r2SCAN+rVV10 run on (1 0 -1)-oriented NaTlBr4 surface [P2_1/c] finished: surface energy = 0.2 J/m²
r2SCAN+rVV10 run on YAl3S6 [P2] finished: magnetic moment = 0.0 μB per atom
r²SCAN run on Bi2Te2O7 [C2/m] finished: volume = 17 Å³ per atom
r²SCAN run on YNiZn4 [P-6m2] finished: bulk modulus = 105 GPa
r2SCAN+rVV10 run on Ir3BSb [C2] finished: density = 16.02 g/cm³, energy above competing phases = 79 meV/atom, cohesive energy = 6.54 eV/atom, states at Fermi level = 0.34 per eV per atom
r²SCAN run on CrRu2Rh2 [Cmcm] finished: magnetic moment = 0.0 μB per atom
r²SCAN run on Ge3MoN4 [P-6m2] finished: formation energy = -0.2 eV per atom
r²SCAN run on Mn3Rh3Si2B [P-62m] finished: volume = 13 Å³ per atom
r2SCAN+rVV10 run on MgZnNiPtS4 [P4_2mc] finished: formation energy = -0.8 eV per atom
r2SCAN+U run on Li2Ni2(SO4)3 [Pbcn] finished: magnetic moment = 0.0 μB per atom
r²SCAN run on (1 1 0)-oriented Heusler Co2MnSb surface [Fm-3m] finished: work function = 4.4 eV
r²SCAN run on W4MnSi2 [C2] finished: largest atomic moment = 2.89 μB, magnetisation = 0.00 T, size of the spin polarisation at Fermi level = 0.00 %, lead of parallel spins over the best other order = -12 meV per magnetic atom